Calculated properties

isolated W atom on TiN(111) capped with a complete layer of O on the lattice sites of the next N layer / transition-state theory on RPBE with r2SCAN+rVV10's prefactor (remark: the same calculation in r2SCAN+rVV10 missed its lab check on barriers; an idealized termination) / hop frequency per pathway in the easiest direction at 25 °C: 9.8e-10 s⁻¹ / hop frequency per pathway in the easiest direction at 100 °C: 2.3e-05 s⁻¹ / hop frequency per pathway in the easiest direction at 250 °C: 2.1 s⁻¹ / hop frequency per pathway in the easiest direction at 400 °C: 1200 s⁻¹
ZnTe (space group F-43m), H interstitial at the (111) intrinsic stacking fault, charge state +1 / r2SCAN meta-GGA (remark: not checked against measurements) / minimum segregation energy over sites in the planar fault, for the side of the polar fault on which the defect has the lower energy, negative if bound to the fault: -0.015 eV
Ga-Zn-O in the amorphous phase (Ga:Zn at. ratio 1:2), O atom (bonded to 2 Ga and 1 Zn; 2.75 Å from the defect) (the higher in coupling of 2 such) at an O vacancy (charge +2; the missing O was bonded to 1 Ga and 2 Zn; nearest metals Zn at 2.1 Å, Ga at 2.5 Å, Zn at 2.5 Å, Ga at 2.6 Å and Ga at 3.7 Å) / r2SCAN meta-GGA (remark: such values missed their lab check; a learned potential made the glass) / ¹⁷O quadrupolar coupling constant C_Q: 5.12 MHz / EFG tensor asymmetry: 0.60
O–Cl pair (neutral atoms, isolated), unrestricted formalism, lowest electronic state obtained / scalar-relativistic r2SCAN / expectation value of the total spin-squared operator S² at r = 0.1 Å: 0.75 / expectation value of the total spin-squared operator S² at r = 0.125 Å: 0.75 / expectation value of the total spin-squared operator S² at r = 0.15 Å: 0.75 / expectation value of the total spin-squared operator S² at r = 0.2 Å: 0.75 / expectation value of the total spin-squared operator S² at r = 0.25 Å: 0.75 / expectation value of the total spin-squared operator S² at r = 0.3 Å: 0.75
gaseous Al2(NHtBu)2(NMe2)4, from the crystal with space group P21/c, 2 formula units per primitive cell / rev-vdW-DF2 / dipole moment magnitude: 0.00 D / mean distance between bonded aluminum and nitrogen atoms: 1.892 Å
a-SiO2 slab with 4.1 surface OH per nm², reaction O-H* + InCp → O-In* + CpH (InCp = (cyclopentadienyl)indium), A = 1.45 nm², P = 10 Pa / transition-state theory on HSE06-D3(BJ)//r2SCAN+rVV10 (remark: r2SCAN+rVV10 missed its lab check on sticking probabilities; one patch of a glass that a learned potential made; the adsorbed and transition states count from slightly different forms of the surface; the slab has a lower form) / log10 of the site-normalised net rate (s⁻¹) at 150 °C, parallel reactions not considered: 2.1 / log10 of the site-normalised net rate (s⁻¹) at 250 °C, parallel reactions not considered: 1.9 / log10 of the site-normalised net rate (s⁻¹) at 350 °C, parallel reactions not considered: 1.8 / log10 of the site-normalised net rate (s⁻¹) at 450 °C, parallel reactions not considered: 1.7
In2O3 (Ia-3) with Tl on 3.12% of the In sites (9.5×10²⁰ cm⁻³), periodic array of neutral dopants, site beside 6 O, at the undoped r2SCAN lattice, site symmetry 2, no spin-orbit coupling / r2SCAN meta-GGA (remark: not checked against measurements; another form is close in energy, and other methods may prefer it) / zone-folding-corrected conduction-band group velocity relative to the undoped band's, at the Fermi level that one electron per dopant would give: 0.99 / unfolded CB spectral weight at EF assuming 1 e⁻ per dopant: 95 % / contribution of thallium orbitals to the conduction band at the hypothetical Fermi surface for one electron per dopant: 5.8 % / replaced-atom character of the undoped conduction band at the energy corresponding to a filling of one electron per dopant: 1.7 %
complex formation in water (C9H6NO⁻ + [In(H2O)6]³⁺ ⇌ [In(C9H6NO)(H2O)4]²⁺ + 2 H2O), ligand, in any protonation state: 8-hydroxyquinolinate / PBE0-D3(BJ)/SMD//B3LYP-D4 with no outer waters (remark: the same calculation in ωB97M-V/SMD missed its lab check; the method's mean absolute error on like measurements is 8.8 log units; a structure keeps a stray imaginary mode) / log K for binding at 25 °C: 24.6
wurtzite AlN with In on 16.7% of the cation sites, with the dopants filling adjacent basal planes in turn, stress-free, Al40In8N48 cell / r2SCAN+rVV10 (remark: this method missed its lab check) / kt^2: 5.1 %
model ruthenium native oxide, disordered RuO2 on Ru(0001), OH density 3.8 per nm², MoOCl4 adsorbed, simulation cell cross-section 1.57 nm² / r2SCAN+rVV10 (remark: includes a rearrangement of the surface; its electronic state is in doubt; one patch of a glass that a learned potential made) / Δμz of the cell on adsorption, with z along the outward normal and positive meaning positive end outward: -0.56 e Å / work-function shift on adsorption: 0.65 eV
H diffusion along the coincidence interface of Ru(0001) with Ti-terminated TiN(111), matched at 16:13 surface cells, rotated by 13.9°, TiN strained by 0.3% and 0.3% / DFT (PBEsol) (remark: the same calculation in r2SCAN missed its lab check; an idealized interface) / ΔE_seg (reference: most stable solute site in bulk Ru, negative = segregation favored): -0.50 eV
Ir(111), with a quarter layer of O in fcc hollows (2×2), surface Ir atom (bonded to 9 Ir, and to Cl of the adsorbate; 1.2 Å below the adsorbate-free surface's top heavy atom; one of 2 alike) beside intact adsorbed SiHCl3, coverage 0.98 per nm² / PBEsol ΔSCF on r2SCAN+rVV10 geometries (remark: its lab check passed, but had no case like this; partly dissociated, with a bond stretched by over 18%; at best metastable, as a reacted form is lower) / binding energy Eb of the iridium 4f7/2 level with respect to the Fermi energy after calibration to one experimental line: 60.50 eV / XPS chemical shift of Ir 4f7/2 from the substrate component: -0.31 eV
overlayer of CH3 on Al-terminated RuAl(100), cell cross-section 1.07 nm^2 / RPBE//rev-vdW-DF2 (remark: not checked against measurements) / mean adsorption energy (per adsorbate, negative for favorable adsorption) at a surface density of 0.9 nm⁻²: -2.03 eV / mean adsorption energy (per adsorbate, negative for favorable adsorption) at a surface density of 2.8 nm⁻²: -1.99 eV / mean adsorption energy (per adsorbate, negative for favorable adsorption) at a surface density of 5.6 nm⁻²: -1.90 eV / mean adsorption energy (per adsorbate, negative for favorable adsorption) at a surface density of 6.5 nm⁻²: -1.82 eV / mean adsorption energy (per adsorbate, negative for favorable adsorption) at a surface density of 7.4 nm⁻²: -1.74 eV / mean adsorption energy (per adsorbate, negative for favorable adsorption) at a surface density of 8.4 nm⁻²: -1.62 eV
ferroelectric t-BaTiO3(001) (P4mm) between (001)-oriented iridium plates with no voltage across them, 16 cation planes thick, ending in TiO2 below and BaO above, fcc Ir strained to fit the film, abrupt single-domain model, polarized toward the top interface, at the interface that the polarization points away from / r2SCAN+rVV10 (remark: not checked against measurements) / film–electrode spacing, measured from the outermost cations to the first electrode plane: 2.11 Å / out-of-plane buckling of the electrode's atomic layer adjacent to the film: 0.00 Å / area-normalized Bader charge of the adjacent half-electrode: 1.00 e/nm² / average Bader charge of the film's outermost O atoms: -1.14 e / furthest extent of the film's oxygen beyond its last cation layer towards the electrode: 0.06 Å
C (space group Fd-3m), interstitial Mg, charge +2, no free-carrier scattering, 1e20 defects/cm³ / r2SCAN + T-matrix and Boltzmann transport (remark: this method missed its lab check on dopants that give free carriers) / κph at room temperature for a 20 nm phonon-boundary scattering length: 53.9 W/m·K / κph at room temperature for a 100 nm phonon-boundary scattering length: 122 W/m·K / κph at room temperature for a 1000 nm phonon-boundary scattering length: 229 W/m·K
Cl on an Al site at the Σ7 (321)[-111] symmetric tilt grain boundary of CsCl-structured NiAl, areal solute density 1/0.92 nm⁻² / DFT (PBEsol) (remark: not checked against measurements) / Rice-Wang embrittlement energy per solute atom, signed negative for embrittlers and positive for cohesion enhancers, solute at its lowest-energy site on either fracture surface: -3.08 eV
cyclo[C(CH2CH3)(SiCl2)CHCHCHCH] adsorbed on Si-terminated NiSi2(111) / rev-vdW-DF2 / minimum Si(ads)-Si(surf) bond distance: 2.31 Å / smallest bond length between C of the adsorbate and Si of the surface: 2.01 Å / r_max(C–C), adsorbate-internal bonds: 1.60 Å / r(C–Si) within the adsorbate: 1.91 Å / longest silicon-chlorine bond length in the adsorbate: 2.10 Å
gas-phase reaction [ZnCl(OiPr)]2 → 2 ZnCl(OiPr) / ωB97M(2)//PBE0-D3(BJ) (remark: not checked against measurements) / enthalpy of dissociation at 298 K: 193.1 kJ/mol
Nb–Tl pair (neutral atoms, isolated), lowest electronic state found, relative to the separated-atom limit / scalar-relativistic CCSD(T) (remark: not checked against measurements; lacks spin-orbit coupling, which matters here) / interatomic potential at 1.8 Å: 11.06 eV / interatomic potential at 2 Å: 4.183 eV / interatomic potential at 2.2 Å: 0.696 eV / interatomic potential at 2.4 Å: -0.870 eV / interatomic potential at 2.6 Å: -1.463 eV
bromine transfer from adsorbed SiBrI to the Si-terminated (10-11) surface of hexagonal MoSi2 to form adsorbed SiI / r2SCAN+rVV10//rev-vdW-DF2 (remark: the same calculation in rev-vdW-DF2 missed its lab check; the surface itself rearranges) / Ea from the adsorbed reactant: 0.26 eV
gas-phase RuF5 + SiH2Cl2 ligand-exchange product complex before dissociation into RuHF4 and SiHCl2F, quartet PES / r2SCAN-D4//ωB97X-D3(BJ) (remark: not checked against measurements) / enthalpy minus the summed enthalpies of the isolated reactants, all at 298 K: -219.8 kJ/mol
Li5Tl2 (space group R-3m), r2SCAN structure / r2SCAN+SOC / ρλ along the a axis at constant λ: 13.3 ×10⁻¹⁶ Ω m² / (ρ₀λ)_c, constant mean free path: 17.0 ×10⁻¹⁶ Ω m² / resistivity-mean free path product ρλ in the constant-λ approximation (from the orientationally averaged conductivity): 14.3 ×10⁻¹⁶ Ω m²
Al atom adsorbed on the mixed Al–Ru termination of Os2Al3-type Ru2Al3(112), most stable bulk-truncated termination / PBEsol + transition-state theory with r2SCAN vibrations (remark: the same calculation in r2SCAN missed its lab check on pure metals' adatoms; a lower path may exist; this ideal face wouldn't be stable in equilibrium; uses lower magnetic states in which it wasn't relaxed) / log10 D of the defect itself, not weighted by its concentration, in cm²/s at 300 °C across [-110]: -14.4
SiMe3(NMe2) adsorbed on fluorinated β-Ga2O3(010), with 2.9 terminal F and 8.7 bridging F per nm², intact molecule, surface coverage 0.73 nm^-2 / r2SCAN+rVV10 (remark: the surface is metastable, as it has a lower form) / shortest N_ads–Ga_surf bond distance: 2.06 Å / largest change in silicon-nitrogen bond length on adsorption: 0.160 Å / largest change in carbon-nitrogen bond length on adsorption: 0.055 Å / largest change in silicon-carbon bond length on adsorption: -0.014 Å
low-density amorphous structure of InGaZnO4 at 4.75 grams per cubic centimetre, In atom (bonded to 5 O; 3.90 Å from the defect) at an O vacancy holding one H (charge -1; as H on metal; the missing O was bonded to 1 Ga and 3 Zn; nearest metals Ga at 1.7 Å, Zn at 1.8 Å, Zn at 2.1 Å, Ga at 3.7 Å and In at 3.7 Å) / r2SCAN meta-GGA (remark: not checked against measurements; a learned potential made the glass; it may ionize in a larger cell; metals trap two of the electrons, and in HSE06 such forms are almost never as stable as charge +1; without the cell's charged background, about 0.2 eV higher per unit of positive charge; with the core hole its sign may differ) / In 1s BE shift (initial state only) vs. mean In BE of the defect-free film: -0.06 eV / initial-state In 1s core-level binding energy shift relative to the same atom in the defect-free structure: 0.32 eV
amorphous In-Ga oxide (In:Ga = 3:1), O atom (bonded to 3 In and 1 Ga; 3.56 Å from the defect) at interstitial H (charge -1; as a hydroxyl; nearest metals In at 2.7 Å, In at 2.7 Å, In at 2.7 Å, In at 2.8 Å and In at 2.9 Å) / HSE06 on r2SCAN geometries (remark: such values missed their lab check; a learned potential made the glass; it may ionize in a larger cell; metals trap two of the electrons, and in HSE06 such forms are almost never as stable as charge +1) / ¹⁷O quadrupolar coupling constant C_Q: 3.41 MHz
CuAu-I ordered In0.5Ga0.5As, missing gallium atom (V_Ga), ordered alloy, lowest-energy configuration for each charge state / HSE06 hybrid DFT (remark: the spin is unsure; not checked against measurements) / ΔE_form at ε_vol = -1.5% (hydrostatic), q = -1, EF at VBM: -72 meV / ΔE_form at ε_vol = +1.5% (hydrostatic), q = -1, EF at VBM: 40 meV / formation energy at -2% (001) biaxial strain relative to the unstrained crystal, charge state -1, Fermi level at the valence band maximum: -106 meV / formation energy at +2% (001) biaxial strain relative to the unstrained crystal, charge state -1, Fermi level at the valence band maximum: -47 meV / change in defect formation energy at -1% strain under uniaxial stress along [100] of the tetragonal cell for charge state -1, most favorable orientation, Fermi level at the VBM: -71 meV / change in defect formation energy at +1% strain under uniaxial stress along [100] of the tetragonal cell for charge state -1, most favorable orientation, Fermi level at the VBM: -42 meV
a-Si2N2O surface with 1.7 NH2 nm⁻², 3.4 OH nm⁻² and 3.4 NH nm⁻², reaction N-H* + Ge2H6 → N-GeH3* + GeH4, simulation cell cross-section 1.18 nm² / r2SCAN+rVV10 (remark: this method missed its lab check on barriers; a higher saddle may lie on the way; an approximate top, which may be no true saddle; its edge-sharing tetrahedra may be unusually reactive; one patch of a glass that a learned potential made; the slab has a lower form) / activation energy from the adsorbed state: 1.75 eV / TS energy relative to separated reactants: 1.28 eV
2×1-reconstructed Si(001) with rebonded SB steps, otherwise H-terminated, reaction Br* + H* → HBr(g) (recombinative desorption) at the two atoms of the upper terrace's last dimer (Ge-Br and Ge-H), periodic surface cell, 4.73 nm² / transition-state theory on HSE06-D3(BJ)//r2SCAN+rVV10 with a CCSD(T) cluster correction (remark: r2SCAN+rVV10 missed its lab check on barriers; a lower path may exist; the products lie above the transition state; the saddle may be that of another motion) / lg(k/s⁻¹) at 400 °C: -0.8 / lg(k/s⁻¹) at 600 °C: 2.7 / lg(k/s⁻¹) at 800 °C: 4.9 / lg(k/s⁻¹) at 1000 °C: 6.4
Cr single atom on pristine 1H-phase MoSe2 monolayer, free-standing, transition-state structure for through-plane migration across the sheet / r2SCAN+rVV10 / vertical distance from the sheet midplane: 0.82 Å / q_Bader(Cr): 0.77 e / Hirshfeld spin population of Cr, N↑ − N↓: 1.89 μ_B / spin moment of the whole cell (N↑ − N↓): 2 μ_B / nearest-neighbour Cr–Se distance: 2.29 Å / nearest-neighbour Cr–Mo distance: 2.29 Å
CH3NH2(ads) on TiSi2(021) (C49 structure, Si termination, a < c < b) / RPBE//rev-vdW-DF2 (remark: the same calculation in rev-vdW-DF2 missed its lab check on binding energies) / Gibbs adsorption energy within the harmonic approximation at 200 °C and 10 Pa: 0.72 eV / Gibbs adsorption energy within the harmonic approximation at 300 °C and 10 Pa: 0.95 eV / Gibbs adsorption energy within the harmonic approximation at 400 °C and 10 Pa: 1.19 eV
dissociative electron ionisation of an isolated GeCl3Br molecule into GeCl3⁺, atomic bromine and 2 outgoing electrons / ωB97M-V//ωB97X-D3(BJ) (remark: not checked against measurements) / thermochemical threshold Eth(0 K): 11.58 eV